## MgHg₂Se₃ (Imm2, orthorhombic), temperature: 300, doping: 20
a constant relaxation time in r2SCAN with spin-orbit coupling results
Seebeck coefficient with 10²⁰ holes per cm³ at 300 K from the bands alone: 143 μV/K